First-principles data

P substituting for S in In3GaSe3S (space group P3m1) (1 in 4) was studied in PBE+D3(BJ) (remark: doubtful: the moment doesn't fit the electron count, so bands are partly filled on this k-mesh), where its net spin moment of the cell equals 0.557 μB and its largest spin moment on one atom equals 0.063 μB. Within DFT (LDA), a neutral vacancy on the cadmium sublattice (V$_{Cd}$) (site 4 of 4) in trigonal ordered Cd$_{0.5}$Zn$_{0.5}$S (space group P3m1) (calculated in a cell of 48 atoms) (remark: doubtful: the moment doesn't fit the electron count, so bands are partly filled on this k-mesh) is found to have a net spin moment of the cell of 1.399 μB and a largest spin moment on one atom of 0.330 μB.